{"formula": "NaBaIn₂GaP₄", "sg": "P-42m", "xc": "DFT-PBE", "formation energy from the elements [eV per atom]": -0.22}
{"formula": "wurtzite magnesium oxide", "sg": "P6₃mc", "xc": "DFT-PBE", "ε(0)": 6.1, "experiment": "MgO (Fm-3m): static permittivity 9.8 (at 10 GHz)"}
{"formula": "Ti₂N₂ClBr", "sg": "Pmm2", "case": "substitutional Te impurity at the Br site (TeBr), on 1 of 4 sublattice sites", "xc": "DFT-r2SCAN", "max. atomic spin moment ms [μ_B]": 0.300}
{"formula": "WMoSeTe3", "sg": "C2/m", "xc": "rev-vdW-DF2", "calculated lowest direct bandgap [eV]": 0.976}
{"formula": "thallium(I) iodide (TlI)", "case": "(110)-oriented film, roughly 15 Å in thickness, outermost Tl sites occupied by In", "xc": "DFT-PBEsol", "ionization potential [eV]": 5.04}
{"formula": "ordered Cd₀.₇₅Zn₀.₂₅Se", "sg": "P3m1", "case": "substitutional As impurity at the Se site (AsSe) (site 1 of 4), As doping level: 25%", "xc": "DFT-r2SCAN", "remark": "doubtful", "total magnetic moment per cell [μ_B]": 0.180, "max. atomic spin moment ms [μ_B]": 0.079}
{"formula": "ordered Hf₀.₂Zr₀.₈Se₂", "sg": "R-3m", "xc": "PET-MAD-S 1.6 (machine-learned potential)", "formation energy from the elements [eV per atom]": -1.25}
{"formula": "Ni2B", "sg": "I4/mcm", "case": "(100) surface, 4.9 Å film", "xc": "DFT (LDA)", "work function φ [eV]": 4.50}